First-principles data

Compound & Symmetry & Case & Theory & Remark & Result \\
\hline
GaAl3O6 & Cm & - & DFT (LDA) & doubtful: it includes the strain energy of another functional's geometry & heat of formation -3.13 eV per atom \\
Pb₂MgSeTe₂ & P3m1 & under 3 GPa pressure & DFT (LDA) & - & V/N 27.0 Å^3/atom \\
Li₂Se (dilithium selenide) & Fm3̄m & - & PET-OMat-S (machine-learned potential) & - & polycrystalline shear modulus in the Voigt-Reuss-Hill approximation 24.86 GPa; polycrystalline Young's modulus (Hill) 61.57 GPa; C11 70.14 GPa; C12 23.83 GPa; C44 26.06 GPa; Poisson's ratio ν_H in the Hill approximation 0.239 \\
ordered PbHf₀.₅Ti₀.₅O₃ & Pmm2 & - & DFT-PBE & - & V/N 13.9 Å^3/atom \\